Simulation summary

Calculations on Sr2Pt2InH2 (C2/c) (no spin) with DFT (r2SCAN) yield a density ρ of 7.34 g/cc, a cohesive energy E_c of 3.93 eV atom⁻¹ and an electronic DOS g(E_F) of 0.22 per eV per atom.
With DFT (r2SCAN), we obtain for LiHfIrSn (No. 99) a density ρ of 11.21 g/cc, a formation energy with respect to competing phases of 404 meV atom⁻¹, a cohesive energy E_c of 4.99 eV atom⁻¹ and an electronic DOS g(E_F) of 0.46 per eV per atom.